Computed values

Formula  Space group  Case  Theory  Remark  Result
amorphous ternary oxide containing indium and zinc in a mole ratio of 2 to 1  -  Zn atom (bonded to 4 O at 1.92 to 2.07 Å), defect-free quenched configuration #3  r²SCAN with semicore states  such values missed their lab check; a learned potential made the glass  quadrupole coupling C_Q of ⁶⁷Zn 21.5 MHz
the reaction Ta(CH3)3Cl2* → Ta(CH3)3Cl* + Cl* on Si-terminated TaSi2(10-12) precovered with 3.9 N(CH3)2 per nm²  -  1.53 nm² cell  rev-vdW-DF2  -  Ta-Cl distance in the transition state (breaking bond) 3.38 Å; magnitude of the transition state's imaginary frequency (rigid slab) 44 cm-1; net Bader charge on the adsorbate in the transition state -0.53 e; zero-point correction to the forward barrier -0.05 eV
α-Al2O3  R-3c  Be on Al's site, charge +2, spin 3/2, about C3 symmetry, nucleus: Al with 6 O at 1.83 to 2.00 Å, 1.9 Å from the atom with the most spin, mean of 3 alike  HSE06 hybrid DFT  the isotropic part lacks core polarization  isotropic ²⁷Al hyperfine coupling a -8.27 MHz; axial ²⁷Al hyperfine coupling b (A∥ = a + 2b) 0.48 MHz
ferroelectric o-phase (Pca21) Hf0.5Zr0.5O2 (001) layer between two grounded O-terminated IrO2 (100) contacts  -  8 cation planes thick, ordered alloy, rutile IrO2 strained to fit the film, abrupt single-domain model, polarization counted from cubic fluorite, with 1/2 O added for each outermost cation at its top interface, polarized toward the top interface  r²SCAN+rVV10  not checked against measurements; an electrode reconstructed; the reference film became distorted at an interface; includes any change in the interface's reconstruction  energy change from the stoichiometric interface (relative to O2 at 0 K, uncorrected) -0.84 eV per O added
hydrogen interstitial defect in a-In-Ga-O, In/Ga = 1/2  -  model 7 (180 atoms/cell)  r2SCAN meta-GGA  a learned potential made the glass; not checked against measurements; the RPA puts such levels lower in energy  transition level below conduction band (+1/-1, between each charge's most stable site) -0.76 eV
amorphous La2Si2O7  -  one Ne atom, at one cell's lowest site, centred 2.55 Å from the nearest atom of the undisturbed glass, closest contact Ne to O 2.59 Å, at rest  r²SCAN+rVV10  a learned potential made the glass  harmonic wavenumber of the guest with the glass held still (highest mode) 190 cm-1; harmonic wavenumber of the guest with the glass held still (2nd highest mode) 150 cm-1; harmonic wavenumber of the guest with the glass held still (3rd highest mode) 120 cm-1
quartz (silicon(IV) oxide)  #154  pair made of K in an interstitial position and substitutional C on the O site (K_{i}–C_{O}), charge +1, spin 1, about C1 symmetry, nucleus: Si with 3 O at 1.61 to 1.63 Å and 1 C at 1.82 Å, 1.82 Å from the atom with the most spin  DD-PBE0 on HSE06 geometries  -  net spin on the atom (in its Voronoi cell) 0.034 electrons
amorphous In-Ga-Zn oxide (In:Ga:Zn = 1:4:1)  -  O atom (neighbours Ga at 1.83 Å (which has 4 O), Ga at 1.92 Å (5 O), In at 2.12 Å (6 O); 3.65 Å from the defect) at an O vacancy (charge 0; the missing O was bonded to 1 In and 2 Ga; nearest metals In at 1.2 Å, Ga at 1.6 Å, Ga at 3.2 Å, Ga at 3.3 Å and Ga at 3.4 Å)  r²SCAN with a full core hole  such values missed their lab check; a learned potential made the glass; includes a lasting rearrangement of the glass  shift of the onset of the O K-edge absorption (relative to the same atom without the defect) -0.37 eV; shift of the centroid of the O K-edge absorption (relative to the same atom without the defect) 0.10 eV
rock-salt AlN co-doped with 8.33 at.% Be and 8.33 at.% Sn (cation basis)  -  no applied stress, one SQS realization with cell contents Al40Be4Sn4N48  r²SCAN+rVV10  -  volume per cation site 17.05 Å³
Ce dopant on the Hf site at the 180° (010) domain wall in orthorhombic Pca2_1 Hf0.5Zr0.5O2  -  tetragonal pattern unchanged across the wall, polar layers unshifted, cations ordered in alternating planes ⊥ c, charge q = 0, defect position (0, 0, 0) in nonpolar parent-cell coordinates, wall area 53 Å²/defect, non-crossing wall motion (each O stays in its own cation tetrahedron)  LDA on r²SCAN+rVV10 geometries  not checked against measurements; may be far too low, as this method favours a form midway through the step  barrier for the same area of wall without the defect 0.080 eV
amorphous In-Ga oxide (In:Ga = 3:1)  -  In atom (neighbours O at 2.16, 2.18, 2.21, 2.29, 2.39 and 2.60 Å; H at 1.84 Å; nearest metal In at 3.28 Å; 1.84 Å from the defect) at interstitial H (charge -1; as H on metal; nearest metals In at 1.8 Å, In at 2.1 Å, In at 2.3 Å, In at 2.8 Å and In at 3.5 Å)  r2SCAN meta-GGA  such values missed their lab check, which had only other elements; a learned potential made the glass; usually not the lowest form at this charge; the sign means little, as η is near 1  quadrupole coupling C_Q of ¹¹⁵In 227 MHz; field-gradient asymmetry η 0.90
bare Rh(111)  -  Ru atom (bonded to 6 C, and to 4 Rh of the surface) of intact adsorbed RuCp2, coverage 1.01 per nm²  RPBE ΔSCF on r²SCAN+rVV10 geometries  not checked against measurements; partly dissociated, with a bond stretched by over 18%; at best metastable, as a reacted form is lower; less sure for a transition metal in a compound  core-level Ru 3d5/2 binding-energy shift (relative to Ru bonded to 10 C in gaseous RuCp2, after adding the adsorbate-free surface's work function) -0.94 eV
interstitial O near the a-SiO2/a-InGaZnO4 interface  -  interface #1, 5.7 Å into a-InGaZnO4, bonds: In ×1, O ×1, Zn ×1 for charge +2 and Ga ×2, In ×1, Zn ×1 for charge -2  HSE06 hybrid DFT  one site in one model; the defect moves or rebonds away from this site; this method missed its lab check  isotropic O-17 hyperfine coupling of the atom with the most spin (charge state -1) -41.9 MHz
monoclinic ZrO2  P21/c  Mo on Zr's site, charge 0, spin 1, about C1 symmetry, nucleus: Zr with 7 O at 2.05 to 2.28 Å, 3.43 Å from the atom with the most spin  HSE06 hybrid DFT  -  net spin on the atom (in its Voronoi cell) 0.005 electrons; net s spin on the atom (in its PAW sphere) 0.002 electrons; net d spin on the atom (in its PAW sphere) 0.003 electrons
ruthenium monoaluminide  #221  random distribution of Ta on the Al sublattice, c = 11.8/100 per lattice site, or 24% relative to Al sites only  DFT (PBEsol)  -  root-mean-square displacement of the atoms from their lattice sites 0.04 Å; largest principal strain against the perfect crystal at equal volume (in any cell, uncertain by up to 2 points) 0.1 %
rutile tin(IV) oxide  #136  substitutional Au on the Sn site (AuSn), most favourable atomic arrangement for each defect charge  HSE06 hybrid DFT  the supercell may bias an open shell's anisotropy; a doubtful electronic state; it may have changed its form; not checked against measurements  transition level above the valence band top at +2% biaxial strain in the (001) plane (+1/0) 1.719 eV